Calculated properties

Within DD-PBE0 on HSE06 geometries, B on Si's site next to N on O's site in Si2N2O (space group Cmc21) (charge 0, spin 1, about C1 symmetry, nucleus: Si with 4 N at 1.70 to 1.80 Å, 1.8 Å from the atom with the most spin) (remark: the isotropic part lacks core polarization) is found to have an isotropic hyperfine interaction with the ²⁹Si nucleus of 22.7 MHz and a b(²⁹Si) (A∥ = a + 2b) of -0.46 MHz.